{"compound": "monoclinic Cs4IrSO3", "space_group": "Cm", "method": "DFT (PBEsol)", "energy of formation [eV/atom]": -1.1}